Simulation summary

With GGA-PBEsol, we obtain for La2ZnIn3 (Cm) an average distance from the La site to its first coordination shell of 3.538 Å.